Cd3Pb3S2Se4 (P3m1) by HSE06 hybrid DFT (remark: doubtful) => conduction-band effective mass 0.85 m₀